crystal	case	functional	remark	log10 of the equilibrium fractional coverage by the intact molecule at 250 °C, ignoring reactions
a-SiO2 slab with 4.1 surface OH per nm²	(cyclopentadienyl)tris(dimethylamido)hafnium adsorbed on a full inhibitor layer of trimethoxy(propyl)silane (bound by Si(nPr)(OMe)3 + H* → SiC5H13O2* + CH4O; 2.8 per nm²), 1.45 nm² supercell, gas pressure 10 Pa	transition-state theory on rev-vdW-DF2//r2SCAN+rVV10	not checked against measurements; one patch of a glass that a learned potential made; the slab has a lower form; with estimated vibrations	-10.0